{"compound": "(1-10)-oriented triclinic Ag20Ge10OS20 surface", "space_group": "No. 2", "method": "r2SCAN", "surface formation energy [J/m^2]": 0.30}
{"compound": "orthorhombic Ba5(BO3)3Br", "space_group": "No. 20", "method": "r2SCAN+rVV10", "average volume per atom [Å3/atom]": 17.2}
{"compound": "Sr2ThSi4O12", "space_group": "P4/nbm", "system": "(100) surface, another cut", "method": "PBEsol", "remark": "may be polar", "surface formation energy [J/m^2]": 2.18}
{"compound": "trigonal ZnMnTeO6", "space_group": "No. 149", "method": "r2SCAN+U", "surface oxygen vacancy formation energy [eV]": 2.25}
{"compound": "melonite (NiTe2)", "method": "r2SCAN", "shear modulus of elasticity [GPa]": 20, "E [GPa]": 53}
{"compound": "(001)-oriented triclinic Sb2SeBr4 surface", "space_group": "No. 1", "method": "r2SCAN+rVV10", "surface formation energy [J/m^2]": 0.18}
{"compound": "triclinic LiCaMgAl2SbTe4", "space_group": "No. 1", "method": "r2SCAN+rVV10", "average volume per atom [Å3/atom]": 32.9}
{"compound": "orthorhombic BiSbSe2S2", "space_group": "No. 36", "method": "vdW-DF-cx", "exfoliation energy normalised by in-plane area [meV/Å^2]": 27.6}
{"compound": "ilmenite-type MgSnO3", "method": "r2SCAN+rVV10", "bulk modulus K [GPa]": 164}
{"compound": "cubic ScHf3Ni12", "space_group": "No. 229", "method": "r2SCAN", "average volume per atom [Å3/atom]": 12.5}
{"compound": "tetragonal SrCu2O4", "space_group": "No. 141", "method": "HSE06", "net spin moment [μB per atom]": 0.00}
{"compound": "Sr3Fe2TiO8", "space_group": "P4/mmm", "method": "r2SCAN+U", "D_calc [g/cm^3]": 5.16, "energy above the convex hull of competing phases [meV per atom]": 25}